compound; space group; system; method; remark; result
Ni2AuIn3; Cccm, no. 66; P = 7.5 GPa; PBEsol; -; density of states within about 0.4 eV of the Fermi energy 0.420 states/eV per atom
GaSbP2; Ima2, no. 46; lattice parameters set to GaAlP2 values; PBEsol; -; density of states within about 0.4 eV of the Fermi energy 0.368 states/eV per atom
SnMoS4; P21/m, no. 11; (001) in-plane biaxial strain of -1.5%, no out-of-plane cell relaxation; PBE+D3(BJ); -; "density of states within about 0.4 eV of the Fermi energy 0.241 states/eV per atom; total energy per atom referenced to zero strain 5.976 meV per atom; mean in-plane stress σ∥ (positive = tensile) -3.188 GPa"
TiV2NbO8; Cmm2; -; LAK; -; "density of states within about 0.4 eV of the Fermi energy 0.221 states/eV per atom; spin polarisation near the Fermi level 99.82 %; largest atomic spin magnetic moment 1.518 μ_B"
Cd3Mn2Te5; R-3m, no. 166; treated as non-magnetic; RPBE; -; "density of states within about 0.4 eV of the Fermi energy 0.904 states/eV per atom; E − EFM (FM-initialized reference) 1573 meV per Mn atom"
W3MoSi8; C2/m, no. 12; -; LAK; -; density of states within about 0.4 eV of the Fermi energy 0.085 states/eV per atom
NbSSe; P3m1, no. 156; -; r²SCAN; doubtful; density of states within about 0.4 eV of the Fermi energy 0.666 states/eV per atom
Cd2ZnO3; C2/m, no. 12; lattice parameters set to Sn2ZnO3 values; LDA; -; density of states within about 0.4 eV of the Fermi energy 0.344 states/eV per atom
LaNi2Zn; P63/mmc, no. 194; (0001) in-plane biaxial strain of +2.4%, no out-of-plane cell relaxation; PBEsol; -; "density of states within about 0.4 eV of the Fermi energy 0.656 states/eV per atom; total energy per atom referenced to zero strain 12.87 meV per atom; mean in-plane stress σ∥ (positive = tensile) 5.416 GPa"
Cu6Sn5; C2/c; -; LDA; -; density of states within about 0.4 eV of the Fermi energy 0.316 states/eV per atom
Mg3Ag13; P4mm; -3% biaxial strain in the (001) plane, other dimensions held; PBEsol; -; "density of states within about 0.4 eV of the Fermi energy 0.247 states/eV per atom; mean in-plane stress σ∥ (positive = tensile) -7.781 GPa"
HfZr4NbN6; Cm; -3% biaxial strain in the (001) plane; optB86b-vdW; -; density of states within about 0.4 eV of the Fermi energy 0.321 states/eV per atom
ZrVP; Pnma, no. 62; -0.5% (100) biaxial strain; PBEsol; -; "density of states within about 0.4 eV of the Fermi energy 0.501 states/eV per atom; total energy per atom referenced to zero strain 0.966 meV per atom; mean in-plane stress σ∥ (positive = tensile) -1.760 GPa"
MoNb2N3; C2/m, no. 12; -; SCAN; -; density of states within about 0.4 eV of the Fermi energy 0.371 states/eV per atom
IrCo2; Immm, no. 71; +1.5% (010) biaxial strain; PBE; -; "density of states within about 0.4 eV of the Fermi energy 1.470 states/eV per atom; largest atomic spin magnetic moment 1.316 μ_B; total energy per atom referenced to zero strain 6.326 meV per atom; mean in-plane stress σ∥ (positive = tensile) 5.315 GPa"
Ti7NbC4; R3m, no. 160; (10-10) in-plane biaxial strain of +2.4%, no out-of-plane cell relaxation; WC; -; density of states within about 0.4 eV of the Fermi energy 0.567 states/eV per atom
HfCr2Ta3N6; Pmm2; -; PBE; -; "density of states within about 0.4 eV of the Fermi energy 0.409 states/eV per atom; spin polarisation near the Fermi level 7.99 %; largest atomic spin magnetic moment 2.375 μ_B"
Pd2TeSe3; Pc, no. 7; (001) in-plane biaxial strain of -4.5%, no out-of-plane cell relaxation; r2SCAN+rVV10; -; density of states within about 0.4 eV of the Fermi energy 0.523 states/eV per atom
ScBN2; Pmm2, no. 25; lattice parameters set to AlBN2 values; optB88-vdW; -; density of states within about 0.4 eV of the Fermi energy 0.104 states/eV per atom
IrNi3Si8; Cmmm, no. 65; -; PBEsol; -; density of states within about 0.4 eV of the Fermi energy 0.254 states/eV per atom
NaSb3O9; P6/mmm, no. 191; +2% (0001) biaxial strain; LDA; doubtful; density of states within about 0.4 eV of the Fermi energy 0.530 states/eV per atom
InAg3O2; Cmme, no. 67; -; PBEsol; -; density of states within about 0.4 eV of the Fermi energy 0.157 states/eV per atom
HfZr5N6; C2/m; -; AM05; -; density of states within about 0.4 eV of the Fermi energy 0.304 states/eV per atom
BaSnN3; Pm-3m, no. 221; -; SCAN; -; density of states within about 0.4 eV of the Fermi energy 1.030 states/eV per atom